Calculated properties

gaseous BCl2(NHMe), name: dichloro(methylamino)borane | CCSD(T)//ωB97X-D3(BJ) (remark: not checked against measurements; the ion is at best metastable; a dipole-bound anion wouldn't show in this basis) | electron affinity (adiabatic): -0.65 eV
h-boron nitride (P6_3/mmc), Si at the B position, chemical potentials referenced to the elemental phases | DFT-HSE06 (remark: not checked against measurements) | defect formation enthalpy with the Fermi energy at midgap: 2.91 eV | thermodynamically stable charge state at E_F = E_VBM + E_g/2: 1 e | formation energy at the VBM for charge state +1: 0.15 eV | formation energy at the VBM for charge state 0: 3.82 eV | formation energy at the VBM for charge state -1: 7.50 eV
rhombohedral nickel carbide (R-3c) | DFT-r2SCAN | lattice parameter a (hexagonal setting): 4.551 Å | c (hexagonal axes): 12.833 Å
isolated neutral Cl–Ni atom pair, lowest-energy state found, with respect to the isolated atoms | scalar-relativistic MP2 (remark: not checked against measurements) | two-body interaction energy at 1.8 Å separation: -3.461 eV